DFT results

We ran r²SCAN on Nb impurity at the Σ5 (310)[001] symmetric tilt grain boundary in face-centered cubic Ir (lowest-energy site, one solute atom per 0.94 nm²) and found that its closest Nb-Ir separation at the solute atom is 2.64 angstrom, its Bader charge of the Nb solute is 1.66 e and its Voronoi cell volume of the Nb solute is 14.3 Å^3.